HfNb3P4 in Pm-3m, No. 221 by r2SCAN-L (remark: doubtful) -> DOS within ~0.2 eV of EF 0.794 states/eV per atom
Mo2V3 in R-3m, No. 166, at 3 GPa by mBEEF -> DOS within ~0.2 eV of EF 0.771 states/eV per atom
infinite-layer CaCuO2, -0.75% uniaxial strain along [110] by DFT-LDA -> DOS within ~0.2 eV of EF 0.171 states/eV per atom, Fermi-surface average of vF 6.794 10⁵ m/s, strain energy 0.716 meV/atom, uniaxial stress (tension positive) -2.573 GPa
Fe3Ga2Al in P4/mmm by BEEF-vdW -> DOS within ~0.2 eV of EF 1.159 states/eV per atom, spin polarization around the Fermi energy -73.03 %, largest atomic spin magnetic moment 1.218 Bohr magnetons
AlLaNi2As2 in P-3m1 by BLYP -> DOS within ~0.2 eV of EF 0.147 states/eV per atom
Cu5Ga in Cmmm, No. 65, +2% biaxial strain in the (001) plane by hybrid DFT (HSE06) -> DOS within ~0.2 eV of EF 0.226 states/eV per atom, mean in-plane normal stress in the tension-positive convention 0.433 GPa
CoIrV in P63/mmc, No. 194 by DFT-LDA -> DOS within ~0.2 eV of EF 0.737 states/eV per atom
rocksalt titanium mononitride, +1.5% biaxial strain in the (001) plane by DFT-LDA -> DOS within ~0.2 eV of EF 0.406 states/eV per atom, Fermi-surface average of vF 7.194 10⁵ m/s, isotropically averaged Drude plasma energy 7.826 eV, bare in-plane plasma frequency ωp,ab 7.755 eV, Drude ħω_p (c-axis component) 7.966 eV, direction-averaged resistivity scaling figure of merit (ρ0λ) 5.989 10⁻¹⁶ Ω m²; vs measured: unstrained TiN (Fm-3m): plasma energy = 7 eV